Calculated properties

Calculations on Ta at the Σ13 (510)[001] symmetric tilt grain boundary in bcc Mo (Γ = 1/0.76 atoms/nm²) with r2SCAN (remark: only its sign was checked against measurements) yield a Δ(2γ_int) per solute atom in the Rice-Wang model, solute at its most stable site on either fracture surface (negative = embrittling) of 0.40 eV and a solute-induced change in work of separation, with the solute at its most stable site on either fracture surface of 0.08 J/m2. Calculations on Ti at the Σ11 (113)[1-10] symmetric tilt grain boundary of fcc Cu (Γ = 1/0.85 atoms/nm²) with RPBE (remark: only its sign in r2SCAN was checked against measurements) yield a Δ(2γ_int) per solute atom in the Rice-Wang model, solute at its most stable site on either fracture surface (negative = embrittling) of -0.06 eV.